First-principles data

When Cu4Zn3 [Immm] is calculated with r2SCAN, the electronic density of states near the Fermi level (within about 0.2 eV) is 0.257 states/eV per atom.
We ran HSE06 on Mg2Ti4CN [P-3m1, no. 164] (-3% uniaxial strain along [0001], other dimensions held) and found that its electronic density of states near the Fermi level (within about 0.2 eV) is 0.401 states/eV per atom.
When Hf2TiRu [P4/mmm] is calculated with r2SCAN, the electronic density of states near the Fermi level (within about 0.2 eV) is 1.181 states/eV per atom and the average v_F is 3.029 10⁵ m/s.
When BaTiS3 [Pm-3m, no. 221] is calculated with TM, the electronic density of states near the Fermi level (within about 0.2 eV) is 0.206 states/eV per atom.
When NbRuCo4 [F-43m, no. 216] (-0.75% biaxial strain in the (111) plane) is calculated with PBEsol, the electronic density of states near the Fermi level (within about 0.2 eV) is 1.383 states/eV per atom, the spin polarization near the Fermi level is -38.79 %, the maximum spin magnetic moment on a single atom is 1.321 μ_B, the magnetocrystalline anisotropy per atom (positive favours an easy axis over an easy plane) is 0.002 meV/atom, the uniaxial magnetocrystalline anisotropy constant K_u (positive for easy axis) is 0.021 MJ/m³ and the element-resolved orbital moment for the most magnetic element is 0.064 μ_B.
When rock-salt SiC [Fm-3m, no. 225] is calculated with TPSS, the electronic density of states near the Fermi level (within about 0.2 eV) is 0.132 states/eV per atom.
We ran r2SCAN on ordered CaAl1.5Ga2.5 [Amm2, no. 38] (+3% biaxial strain in the (010) plane, other dimensions held) and found that its electronic density of states near the Fermi level (within about 0.2 eV) is 0.214 states/eV per atom, its energy difference ΔE with respect to the unstrained lattice is 15.76 meV/atom and its average in-plane stress (σ_xx + σ_yy)/2 (tensile > 0) is 3.867 GPa.
We ran AM05 on ScNbCoSi2 [C2/m] and found that its electronic density of states near the Fermi level (within about 0.2 eV) is 0.703 states/eV per atom.
When Ge3SiC [Cm, no. 8] is calculated with PBEsol, the electronic density of states near the Fermi level (within about 0.2 eV) is 0.063 states/eV per atom.
We ran MGGAC on Li2LuMnSe4 [P2/m, no. 10] and found that its electronic density of states near the Fermi level (within about 0.2 eV) is 0.249 states/eV per atom, its spin polarization near the Fermi level is 99.83 % and its maximum spin magnetic moment on a single atom is 4.142 μ_B.
When V6PdPt [Pm-3, no. 200] is calculated with HSE06, the electronic density of states near the Fermi level (within about 0.2 eV) is 0.940 states/eV per atom.
When CaCu [P6_3/mmc, no. 194] (on the lattice of SrCu) is calculated with PBEsol, the electronic density of states near the Fermi level (within about 0.2 eV) is 0.619 states/eV per atom, the shear modulus (VRH average) is 8.48 GPa, the VRH Young's modulus is 20.46 GPa, the elastic stiffness constant C11 is 48.57 GPa, the elastic stiffness constant C12 is 19.12 GPa and the elastic stiffness constant C13 is -1.17 GPa.
When ScSe3 [Cmcm, no. 63] is calculated with LDA, the electronic density of states near the Fermi level (within about 0.2 eV) is 0.199 states/eV per atom.
We ran r2SCAN on SrYMg4Pt2 [Amm2] (+1% uniaxial strain along [100]) and found that its electronic density of states near the Fermi level (within about 0.2 eV) is 0.544 states/eV per atom, its energy difference ΔE with respect to the unstrained lattice is 0.454 meV/atom and its uniaxial stress σ (positive in tension) is 0.607 GPa.
We ran WC on HfTaV2O6 [R3, no. 146] (on the lattice of TiTaV2O6) and found that its electronic density of states near the Fermi level (within about 0.2 eV) is 0.590 states/eV per atom, its spin polarization near the Fermi level is 34.07 % and its maximum spin magnetic moment on a single atom is 1.900 μ_B.
We ran r2SCAN on FeSnAl [I4mm, no. 107] and found that its electronic density of states near the Fermi level (within about 0.2 eV) is 0.173 states/eV per atom, its average v_F is 6.499 10⁵ m/s, its spin polarization near the Fermi level is 95.90 %, its shear modulus (VRH average) is 60.84 GPa, its VRH Young's modulus is 157.0 GPa and its elastic stiffness constant C11 is 176.1 GPa.
When Nb2InO6 [C2/m] (at 16 GPa) is calculated with PBEsol, the electronic density of states near the Fermi level (within about 0.2 eV) is 0.570 states/eV per atom.
We ran BLYP on TaMn2P2 [I4/mmm] and found that its electronic density of states near the Fermi level (within about 0.2 eV) is 0.974 states/eV per atom.
When Ni3Tl2Se2 [R-3m, no. 166] is calculated with vdW-DF-cx, the electronic density of states near the Fermi level (within about 0.2 eV) is 0.787 states/eV per atom.
When InSb [P-6m2] is calculated with r2SCAN, the electronic density of states near the Fermi level (within about 0.2 eV) is 0.489 states/eV per atom and the average v_F is 11.55 10⁵ m/s.
When Hf3NbCN3 [Amm2] (-1% biaxial strain in the (001) plane) is calculated with PBEsol, the electronic density of states near the Fermi level (within about 0.2 eV) is 0.291 states/eV per atom, the energy difference ΔE with respect to the unstrained lattice is 5.201 meV/atom and the average in-plane stress (σ_xx + σ_yy)/2 (tensile > 0) is -7.403 GPa.
When Mn2Fe5Co3 [P2/m, no. 10] is calculated with PBEsol (remark: doubtful), the electronic density of states near the Fermi level (within about 0.2 eV) is 1.375 states/eV per atom, the spin polarization near the Fermi level is 10.60 % and the maximum spin magnetic moment on a single atom is 1.875 μ_B.
When Co3Ni5 [Pmm2, no. 25] is calculated with optB88-vdW, the electronic density of states near the Fermi level (within about 0.2 eV) is 1.286 states/eV per atom, the spin polarization near the Fermi level is -75.04 % and the maximum spin magnetic moment on a single atom is 1.660 μ_B.
When V3Cr3Ge2 [Pmm2, no. 25] is calculated with LDA, the electronic density of states near the Fermi level (within about 0.2 eV) is 0.484 states/eV per atom.